First-principles data

At the r2SCAN+rVV10 level, Ti-substituted Pca2₁ ZrO2, 6.25% of cation sites (film orientation (001), +2% biaxial strain, Zr30Ti2O64 simulation cell, one quasi-random structure) shows an average Z*_Born(Ti) of 5.31 e, an average Z*_Born(Zr) of 5.40 e and an average Z*_Born(O) of -2.69 e.

According to r2SCAN+rVV10, the etch step *MoO + *F → MoOF(g) (the Mo is an adatom, and takes F from the terrace) on Mo(110) with 0.9 F per nm² on its terrace (1.12 nm² cell) (remark: the open-shell product is less sure) has a zero-point correction to the reaction energy to the separated products of -0.04 eV.

At the HSE level, the Al–F complex (AlSi–FO) in alpha-quartz silicon(IV) oxide (No. 154) (charge +1, spin 1/2, about C1 symmetry, nucleus: F with 1 Si at 1.68 Å and 1 Al at 1.81 Å, part of the defect, 2.77 Å from the atom with the most spin) (remark: HSE06, which gave the structure, may spread the hole too far; in a test radical the isotropic part was over 25% off the all-electron value) shows a ¹⁹F hyperfine A-tensor eigenvalue with the smallest absolute value of -7.87 MHz, a middle-magnitude ¹⁹F HFC tensor principal component of -10.7 MHz, a principal fluorine-19 hyperfine coupling of greatest magnitude of -13.0 MHz and a core contribution to the ¹⁹F Fermi-contact hyperfine coupling of 0.33 MHz.

At the DD-r2SCAN level, the Be–vacancy complex (BeAl–VAl) in AlN (aluminium nitride) (M_tot = 1 μ_B at q = +1, M_tot = 0 μ_B at q = 0, metastable state at q = 0) (remark: the same atoms are lower as another defect) shows a transition level ε(0/+1) measured from the VBM of 2.12 eV and a transition level ε(0/+1) measured down from the CBM of 4.53 eV.